First-principles data

o-hafnium oxide (Pca2_1), complex of Hf-site Ta and Hf-site Al, charge -1, spin 1/2, about C1 symmetry, nucleus: Ta with 7 O at 1.97 to 2.33 Å, part of the defect and with the most spin by DFT-HSE06 (remark: transition-metal guests' couplings missed their lab check; much of the isotropic part may be the PAW potential's error; the PAW potential made test molecules' isotropic parts too large; the electron may be partly the host's own; the orbital term is left out, and may be large; the isotropic part lacks core polarization; in a test radical the isotropic part was over 25% off the all-electron value) => A(¹⁸¹Ta) principal component (smallest in magnitude) -394 MHz, ¹⁸¹Ta principal hyperfine constant of second-largest magnitude -429 MHz, largest-magnitude principal value of A(¹⁸¹Ta) -646 MHz